Simulation summary

DFT-HSE06 predicts that a selenium dopant on an oxygen site in monoclinic gallium oxide (charge +3, spin 1/2, on the O site with 3 Ga at a mean 1.91 Å, about C1 symmetry, nucleus: Ga with 5 O at 1.89 to 2.03 Å and 1 Se at 2.63 Å, 2.63 Å from the atom with the most spin) (remark: this charge is never the stable one; the isotropic part lacks core polarization) has a Fermi contact term for ⁶⁹Ga of -30.3 MHz and a b(⁶⁹Ga) (axial hf term, A∥ = a + 2b) of 6.78 MHz.